Computed values

Crystal  Functional  Valence offset (film less substrate) [eV]  Conduction offset (film less substrate) [eV]
cubic GaAs(100) with a cubic IrP3(100) overlayer, fit 2  r²SCAN+rVV10 with HSE06 band edges  0.873  0.263